{"compound": "NpRh2Ge2", "space_group": "I4/mmm, #139", "system": "+1.5% biaxial strain in the (110) plane, other dimensions held", "method": "AM05", "electronic density of states near the Fermi level (within about 0.2 eV) [states/eV per atom]": 2.152, "spin polarisation of the electronic states near the Fermi level [%]": 79.28, "largest local spin magnetic moment μ_spin [μB]": 3.771}